Computed values

The recoil ejection of Ga from the surface of GaAs(100)-(2×2), ending in As-S pairs (kick along the outward normal to the Ga atom, which has 3 Ga-As and 1 Ga-S bonds to the surface and lies 1.50 Å below the highest atom, 1.28 nm² cell at 0 K, one trajectory after a recoil of 9.38 eV) was studied in r²SCAN molecular dynamics, where its pull-back force on Ga at 94.31 fs equals 0.95 eV/Å, its pull-back force on Ga at 111.55 fs equals 1.02 eV/Å, its pull-back force on Ga at 130.16 fs equals 1.03 eV/Å, its pull-back force on Ga at 150.33 fs equals 0.93 eV/Å, its pull-back force on Ga at 172.22 fs equals 0.65 eV/Å and its pull-back force on Ga at 195.6 fs equals 0.38 eV/Å.